Calculated properties

Task: estimate the r2SCAN result for Cu1 Fe1 Li1 Se3 Tl1 in Pma2, orthorhombic.
Answer: formation energy -0.59 eV/atom

Task: estimate the r2SCAN result for the manganese phosphide Mn₅P₃ in Imm2, orthorhombic.
Answer: formation energy -0.50 eV/atom

Task: estimate the r²SCAN+rVV10 result for the silver palladium chloride Ag₂PdCl₆ in Fm-3m, cubic.
Answer: formation energy -0.51 eV/atom

Task: estimate the PBE result for MgNiO2 in P4/mmm.
Answer: formation energy -1.68 eV/atom

Q: What does r²SCAN+rVV10 give for MgTeO₃ (magnesium tellurite) in R3c, rhombohedral?
A: The formation energy is -1.73 eV/atom.

Task: estimate the r²SCAN+rVV10 result for As1 Rb3 Te3 in P-1, triclinic.
Answer: formation energy -0.85 eV/atom

Q: What does r²SCAN+D4 give for F14 Ti2 Xe3 in P-1, triclinic?
A: The formation energy is -2.19 eV/atom.

As measured, Tl2SeO4 (Pnma) has a formation enthalpy of -151 kcal/mol (298 K).
Q: What does r²SCAN+rVV10 give for Tl₂SeO₄ (thallium selenate) in P-3m1, trigonal?
A: The formation energy is -0.93 eV/atom.

Task: estimate the r2SCAN result for the titanium niobium carbide TiNb₂C₃ in P-3m1, trigonal.
Answer: formation energy -0.77 eV/atom

Task: estimate the r2SCAN result for NaGaH2 in Cmcm.
Answer: formation energy -0.22 eV/atom

Task: estimate the r2SCAN result for the lithium tantalum sulfide Li₅Ta₂S₇ in Cm, monoclinic (no spin).
Answer: formation energy -1.29 eV/atom

Task: estimate the r2SCAN result for intermetallic YPd₂Ga₃ in P6/mmm, hexagonal.
Answer: formation energy -0.79 eV/atom

Q: What does r²SCAN+rVV10 give for Ca1 F2 Hf3 O6 in P2/c, monoclinic?
A: The formation energy is -3.86 eV/atom.

Task: estimate the r2SCAN result for the vanadium osmium beryllium silicide V₅OsBeSi in Pmm2, orthorhombic.
Answer: formation energy -0.40 eV/atom

Q: What does r2SCAN give for intermetallic CoNi₄In in F-43m, cubic?
A: The formation energy is 0.09 eV/atom.

Task: estimate the PBE result for intermetallic LiY₄Sn₄ in P2₁/c, monoclinic.
Answer: formation energy -0.71 eV/atom

Task: estimate the r²SCAN+rVV10 result for Cl2 Hg3 Se2 in I2₁3, cubic.
Answer: formation energy -0.59 eV/atom

Q: What does PBE give for Li11Ga3 in P2/m?
A: The formation energy is -0.20 eV/atom.

Q: What does r2SCAN give for Fe4NiAl8 in R-3m?
A: The formation energy is -0.21 eV/atom.

Q: What does r2SCAN give for the scandium cobalt boride ScCoB₂ in Pnma, orthorhombic?
A: The formation energy is -0.66 eV/atom.

Task: estimate the r²SCANh result for Ga1 Ge1 Na3 O5 in P2₁2₁2₁, orthorhombic.
Answer: formation energy -1.99 eV/atom

Task: estimate the r²SCAN+rVV10 result for As2 In4 Se3 in P3m1, trigonal.
Answer: formation energy -0.51 eV/atom

Task: estimate the r2SCAN result for the barium rhenium technetium oxide Ba₂ReTcO₆ in P4/mmm, tetragonal.
Answer: formation energy -2.36 eV/atom

Task: estimate the r2SCAN result for Cl4 P2 Sr5 in P2/m, monoclinic.
Answer: formation energy -2.15 eV/atom